r2SCAN gives interstitial F in YSi3 (space group I4/mmm) a ΔV on adding one F atom of 14.7 Å^3 and a change in total magnetic moment of the cell on adding one F atom of 0.00 μB.
r2SCAN predicts that fluorine at an interstitial site in Hf5ZrN5 (space group C2/m) (remark: with one N atom pushed out of its site) has a ΔV on adding one F atom of 4.1 Å^3.
r2SCAN predicts that interstitial F in GeSi7 (space group P-43m) has a ΔV on adding one F atom of 11.3 Å^3 and a change in total magnetic moment of the cell on adding one F atom of 0.00 μB.
r2SCAN predicts that fluorine at an interstitial site in Co10GaB3 (space group Fm-3m) has a ΔV on adding one F atom of 6.1 Å^3 and a change in total magnetic moment of the cell on adding one F atom of 1.48 μB.